r2SCAN ΔSCF on r2SCAN+rVV10 geometries run on adsorbate-free β-Si3N4(10-10), surface Si atom (bonded to 3 N, and to Ru of the adsorbate; 0.5 Å above the adsorbate-free surface's top heavy atom) beside intact adsorbed RuCp2, coverage 0.76 × 10¹⁴ cm⁻² (remark: its lab check passed, but had no case like this) finished: Si 2p3/2 BE (vs. E_vac of the adsorbate-free surface, one-point calibration to experiment) = 107.43 eV, XPS chemical shift of Si 2p3/2 from the substrate component = 0.04 eV, initial-state Si 2p3/2 chemical shift referenced to the substrate signal = 0.46 eV, Si 2p3/2 core-level shift from the substrate line (final-state part only) = -0.42 eV
DFT-r2SCAN run on zinc-blende cadmium telluride [F-43m], H(i), μ_tot(q = 0) = 1 μB, μ_tot(q = -1) = 0 μB (remark: one charge is never the lowest (negative U)) finished: configuration-coordinate difference ΔQ between the q = 0 and q = -1 equilibrium geometries = 17.90 amu^½ Å, max. atomic displacement, 0/-1 = 2.51 Å
HSE06 on r2SCAN+rVV10 geometries run on strontium-doped Hf0.5Zr0.5O2 in the polar Pca2_1 phase, Sr on 6.25% of cation sites with compensating V_O on 3.12% of O sites, (001) film biaxially strained by -2%, one Hf15Zr15Sr2O62 SQS, P reversal in 32 f.u., lowest path found, path unconstrained (remark: not checked against measurements; the path passes a structure below both polar states) finished: ΔE_sw (switching barrier) = 14.9 meV per formula unit
LAK on r2SCAN geometries run on a-InGaZnO (In:Ga:Zn = 1:4:1), Ga atom (bonded to 5 O; to 6 O without the defect; 2.21 Å from the defect) at an O vacancy holding two H (charge +2; as one H on metal and a hydroxyl; the missing O was bonded to 1 In, 1 Ga and 2 Zn; nearest metals Zn at 1.9 Å, Zn at 2.0 Å, Ga at 2.2 Å, In at 2.4 Å and Ga at 3.5 Å) (remark: such values missed their lab check; a learned potential made the glass; the structure isn't a minimum in HSE06) finished: ⁷¹Ga quadrupole coupling C_Q (eQV_zz/h) = 8.4 MHz
PBEsol on HSE06 geometries run on beta-gallia, Zn(Ga)-Li(i) pair, charge +2, spin 1, on the Ga site with 4 O at a mean 1.84 Å, about Cs symmetry, nucleus: Zn with 4 O at 1.80 to 2.08 Å, 1 Ga at 2.50 Å and 1 Li at 2.50 Å, part of the defect, 2.99 Å from the atom with the most spin finished: ⁶⁷Zn electric quadrupole coupling e²qQ/h = -46.2 MHz, atomic spin population (Voronoi partitioning) = -0.001 electrons
PBEsol on HSE06 geometries run on α-aluminium oxide, Mg(Al)-Y(Al) pair, charge +2, spin 3/2, about C1 symmetry, nucleus: O with 4 Al at 1.88 to 2.06 Å, 2.43 Å from the atom with the most spin finished: ¹⁷O Fermi contact term = -5.11 MHz, ¹⁷O anisotropic hfi parameter (A∥ − a)/2 = -11.0 MHz, nuclear quadrupole coupling constant of ¹⁷O = -1.72 MHz, atomic spin population (Voronoi partitioning) = 0.205 electrons
DFT-r2SCAN run on CuI (cuprous iodide) [F-43m], under (111)[1-10] shear, all other stress components relaxed finished: E_strain at shear strain γ = 1.4% = 0.2 meV per atom, E_strain at shear strain γ = 3.5% = 1.2 meV per atom, E_strain at shear strain γ = 7% = 4.8 meV per atom, E_strain at shear strain γ = 10.5% = 10.7 meV per atom, E_strain at shear strain γ = 14% = 18.8 meV per atom, E_strain at shear strain γ = 17.5% = 29.0 meV per atom
ωB97M-V//ωB97X-D3(BJ) run on exchange reaction SiH(OCH3)3(g) + AlH3(g) → SiH2(OCH3)2(g) + AlH2(CH3O)(g) (remark: not checked against measurements) finished: H(products) − H(reactants) at 298 K = -17.0 kJ mol⁻¹, reaction free energy ΔG at 100 °C and 1 bar = -24.4 kJ mol⁻¹, reaction free energy ΔG at 200 °C and 1 bar = -27.0 kJ mol⁻¹, reaction free energy ΔG at 300 °C and 1 bar = -29.7 kJ mol⁻¹, reaction free energy ΔG at 400 °C and 1 bar = -32.5 kJ mol⁻¹